We ran r2SCAN on Li3Zn4NbSe4S4 in P-4 and found that its formation energy per atom is -1.02 eV/atom.
We ran r2SCAN on HfNbC2 in R-3m and found that its formation energy per atom is -0.89 eV/atom.
When Mg7V8O15 in Immm is calculated with r2SCAN, the formation energy per atom is -2.56 eV/atom.
We ran r2SCAN+rVV10 on scheelite-type BaWO4 and found that its formation energy per atom is -2.90 eV/atom. Experiment gives it a formation enthalpy of -407.7 kcal/mol (298 K).
When BaSr3HfTiO8 in Amm2 is calculated with r2SCAN, the formation energy per atom is -3.38 eV/atom.
We ran r2SCAN on TaCoB in Pnma and found that its formation energy per atom is -0.57 eV/atom.
When Ca2BeP2 in Ibam is calculated with r2SCAN+rVV10, the formation energy per atom is -1.16 eV/atom.
We ran r2SCAN on RbCu3Se2 in P-3m1 and found that its formation energy per atom is -0.51 eV/atom.
When ordered Ba2.5Sr3.5ScInIr2O12 in P2 is calculated with r2SCAN, the formation energy per atom is -2.53 eV/atom.
We ran r2SCAN on CuMgSiPN4 in I-4 and found that its formation energy per atom is -0.86 eV/atom.
When Zr3O in P63cm (no spin) is calculated with r2SCAN, the formation energy per atom is -1.50 eV/atom.
We ran r2SCAN+U on Ca10FeMo9O40 in I-4 and found that its formation energy per atom is -2.56 eV/atom.
We ran r2SCAN on YScGe3 in P63/mmc and found that its formation energy per atom is -0.61 eV/atom.
We ran r2SCAN on RuIr2O6 in P42/mnm and found that its formation energy per atom is -1.04 eV/atom.
We ran r2SCAN on Ni2ZnSi3 in P-4m2 (no spin) and found that its formation energy per atom is -0.34 eV/atom.
When ZrBi2 in Pnnm is calculated with r2SCAN+rVV10, the formation energy per atom is -0.38 eV/atom.
When Pd8Cu7In3 in Cmmm is calculated with vdW-DF-cx, the formation energy per atom is -0.28 eV/atom.
When ScHf3Co2 in Fd-3m is calculated with BEEF-vdW, the formation energy per atom is -0.23 eV/atom.
When Pt8Hg in P-3m1 is calculated with r2SCAN, the formation energy per atom is 0.00 eV/atom.
We ran r2SCAN on Sn9As6OS2 in P1 and found that its formation energy per atom is -0.20 eV/atom.
When Cs2PtI6 in Fm-3m is calculated with r2SCAN, the formation energy per atom is -0.97 eV/atom.
We ran r2SCAN on Al2Mo3N6 in P6322 and found that its formation energy per atom is -0.96 eV/atom.
When Ti6V2C3N4 in I4/mmm is calculated with r2SCAN, the formation energy per atom is -1.37 eV/atom.
When YSc7V7O28(NO4) in Fmm2 is calculated with HSE06, the formation energy per atom is -2.81 eV/atom.
When Na7O2(PO4) in P213 is calculated with PBEsol, the formation energy per atom is -1.75 eV/atom.
When CaBiMgTaO6 in P21 is calculated with r2SCAN, the formation energy per atom is -2.74 eV/atom.
When CsY6Au14 in P4/mmm is calculated with r2SCAN, the formation energy per atom is -0.75 eV/atom.
We ran r2SCAN on Sc2Co3Si in P63/mmc and found that its formation energy per atom is -0.52 eV/atom.
When AgZn16Ge8Si8As31 in P1 is calculated with r2SCANh, the formation energy per atom is -0.24 eV/atom.
When Ba2LaC10O3 in Pmm2 is calculated with r2SCAN, the formation energy per atom is -1.12 eV/atom.
We ran r2SCAN on Ba5Ru9O28 in P1 and found that its formation energy per atom is -1.68 eV/atom.
When LiMoO2 in Fd-3m is calculated with r2SCAN+U, the formation energy per atom is -2.05 eV/atom.